Relaxed structures from a DFT study of Mg on C's site next to Mg on C's site in C (Fd-3m)

They can include metastable forms, forms that only their symmetry keeps from distorting, and reference structures, such as a clean host or a free molecule. Many lattices were held, and may come from another functional. Learned potentials proposed many of the starting structures, and made any amorphous part.

A supercell with the defect (214 C and 2 Mg atoms, charge -2), relaxed in r2SCAN:
216
Lattice="0 0 10.6793 0 -10.6793 0 10.6793 0 0" pbc="T T T"
C 4.092 -6.762 0.215
C 0.44 -10.244 0.444
C 4.005 -10.242 0.433
C 7.573 -10.243 0.439
C 2.217 -8.459 0.436
C 5.825 -8.494 0.411
C 9.325 -8.476 0.438
C 0.408 -6.71 0.414
C 7.572 -6.675 0.433
C 5.789 -4.886 0.436
C 9.35 -4.897 0.446
C 4.04 -3.078 0.414
C 7.574 -3.109 0.444
C 2.227 -1.341 0.446
C 5.806 -1.315 0.437
C 9.342 -1.332 0.45
C 0.452 -3.121 0.48
Mg 2.518 -5.189 0.737
C 4.959 -7.628 1.229
C 3.102 -9.358 1.322
C 6.691 -9.36 1.323
C 10.208 -9.369 1.336
C 1.264 -7.605 1.342
C 8.451 -7.568 1.33
C 6.689 -5.771 1.322
C 10.228 -5.784 1.334
C 8.46 -3.999 1.335
C 4.935 -3.933 1.342
C 3.114 -2.219 1.333
C 6.699 -2.199 1.335
C 10.223 -2.214 1.334
C 1.33 -0.45 1.335
C 4.898 -0.441 1.33
C 8.455 -0.445 1.334
C 1.244 -3.914 1.463
Mg 3.744 -6.414 1.964
C 2.214 -10.242 2.225
C 5.787 -10.234 2.219
C 9.332 -10.244 2.224
C 0.399 -8.492 2.218
C 3.991 -8.498 2.21
C 7.564 -8.457 2.219
C 5.828 -6.661 2.21
C 9.338 -6.673 2.223
C 7.572 -4.884 2.224
C 5.822 -3.069 2.217
C 9.339 -3.108 2.233
C 0.438 -1.329 2.232
C 4.004 -1.329 2.223
C 7.574 -1.322 2.224
C 1.994 -6.761 2.31
C 0.409 -4.864 2.258
C 4.09 -4.664 2.31
C 2.194 -3.079 2.258
C 1.31 -9.364 3.118
C 4.89 -9.346 3.11
C 8.448 -9.346 3.114
C 6.676 -7.56 3.11
C 10.213 -7.57 3.12
C 8.451 -5.78 3.118
C 6.694 -3.979 3.118
C 10.203 -4.004 3.144
C 1.335 -2.193 3.144
C 4.9 -2.203 3.12
C 8.456 -2.216 3.119
C 3.11 -0.441 3.118
C 6.676 -0.438 3.114
C 10.226 -0.446 3.119
C 3.01 -7.628 3.179
C 1.265 -5.792 3.154
C 4.959 -5.68 3.178
C 3.122 -3.934 3.154
C 0.432 -10.242 4.011
C 3.999 -10.234 4.006
C 7.56 -10.23 4.003
C 2.192 -8.494 4.044
C 9.332 -8.456 4.006
C 5.776 -8.446 3.996
C 0.4 -6.668 4.041
C 3.99 -6.66 4.048
C 7.564 -6.669 4.006
C 2.217 -4.887 4.008
C 5.824 -4.861 4.044
C 9.325 -4.888 4.026
C 0.438 -3.108 4.018
C 3.998 -3.069 4.041
C 7.572 -3.102 4.011
C 2.218 -1.316 4.025
C 5.787 -1.323 4.006
C 9.343 -1.334 4.009
C 3.103 -9.36 4.911
C 6.67 -9.34 4.89
C 10.225 -9.346 4.896
C 1.309 -7.567 4.914
C 4.89 -7.56 4.896
C 8.447 -7.564 4.896
C 3.101 -5.771 4.909
C 6.69 -5.773 4.91
C 10.208 -5.785 4.919
C 1.331 -4.001 4.903
C 4.898 -3.979 4.914
C 8.451 -4 4.907
C 3.116 -2.199 4.919
C 6.677 -2.216 4.896
C 10.233 -2.223 4.905
C 1.33 -0.441 4.907
C 4.894 -0.438 4.896
C 8.452 -0.443 4.896
C 2.219 -10.243 5.793
C 5.783 -10.23 5.78
C 9.341 -10.237 5.786
C 0.432 -8.461 5.792
C 3.999 -8.456 5.784
C 7.56 -8.453 5.78
C 2.214 -6.675 5.792
C 5.787 -6.669 5.784
C 9.332 -6.674 5.793
C 0.44 -4.894 5.794
C 4.005 -4.884 5.792
C 7.573 -4.889 5.793
C 2.225 -3.109 5.793
C 5.791 -3.102 5.792
C 9.347 -3.113 5.793
C 0.444 -1.337 5.793
C 4.005 -1.322 5.793
C 7.567 -1.332 5.786
C 1.33 -9.357 6.671
C 4.894 -9.345 6.667
C 8.452 -9.346 6.672
C 3.11 -7.567 6.671
C 6.676 -7.564 6.667
C 10.225 -7.569 6.676
C 1.329 -5.785 6.68
C 4.898 -5.78 6.671
C 8.455 -5.784 6.675
C 3.115 -3.999 6.68
C 6.687 -4 6.671
C 10.237 -4.005 6.684
C 1.336 -2.227 6.684
C 4.899 -2.216 6.676
C 8.459 -2.224 6.679
C 3.114 -0.445 6.675
C 6.676 -0.443 6.672
C 10.234 -0.45 6.679
C 2.218 -8.476 7.545
C 5.806 -4.887 7.545
C 0.443 -10.244 7.566
C 4.005 -10.243 7.552
C 7.567 -10.237 7.561
C 5.786 -8.456 7.552
C 9.343 -8.46 7.563
C 0.438 -6.683 7.559
C 4.003 -6.673 7.558
C 7.574 -6.674 7.551
C 2.227 -4.896 7.57
C 9.342 -4.9 7.561
C 0.454 -3.124 7.579
C 4.013 -3.108 7.559
C 7.574 -3.113 7.566
C 2.23 -1.332 7.561
C 5.79 -1.334 7.563
C 9.35 -1.34 7.569
C 3.116 -9.368 8.428
C 6.676 -9.346 8.445
C 1.335 -7.595 8.423
C 4.9 -7.57 8.433
C 8.456 -7.569 8.445
C 3.114 -5.783 8.449
C 6.699 -5.785 8.428
C 10.223 -5.784 8.443
C 4.925 -4.004 8.423
C 3.114 -2.214 8.443
C 4.899 -0.446 8.445
C 10.232 -9.355 8.452
C 1.348 -4.018 8.474
C 8.464 -4.005 8.457
C 6.685 -2.223 8.452
C 10.243 -2.234 8.463
C 1.336 -0.454 8.457
C 8.459 -0.45 8.453
C 2.225 -10.244 9.338
C 5.791 -10.242 9.331
C 9.347 -10.244 9.342
C 0.438 -8.469 9.337
C 3.998 -8.491 9.299
C 7.572 -8.461 9.331
C 2.195 -6.709 9.308
C 5.822 -6.668 9.299
C 9.339 -6.683 9.337
C 4.039 -4.864 9.308
C 7.574 -4.894 9.338
C 5.799 -3.108 9.337
C 4.013 -1.329 9.337
C 7.574 -1.337 9.342
C 0.452 -4.93 9.351
C 2.261 -3.121 9.351
C 9.36 -3.124 9.353
C 0.454 -1.35 9.353
C 1.244 -5.914 10.145
C 3.244 -3.914 10.144
C 1.331 -9.353 10.23
C 4.898 -9.363 10.209
C 8.451 -9.357 10.229
C 3.122 -7.604 10.164
C 6.694 -7.567 10.209
C 10.202 -7.595 10.234
C 4.934 -5.792 10.164
C 8.46 -5.785 10.229
C 6.683 -4 10.23
C 10.253 -4.018 10.247
C 1.348 -2.244 10.247
C 4.925 -2.193 10.234
C 8.464 -2.227 10.235
C 10.237 -0.455 10.235
C 3.116 -0.45 10.229
C 6.687 -0.441 10.229
